LDA gives 4H-GeC in P63mc (-3% uniaxial strain along [0001]) a calculated minimum direct energy gap of 2.703 eV.
TPSSh predicts that CO2 in Pnma has a calculated minimum direct energy gap of 8.115 eV.
HSE06 gives MgGa2Te4 in I422 (at 2 GPa) a calculated minimum direct energy gap of 0.212 eV.
Experiment gives GaS (P63/mmc) a smallest direct gap of 3.1 eV (hexagonal layered). DD-PBE0 gives β-GaS a calculated minimum direct energy gap of 2.843 eV.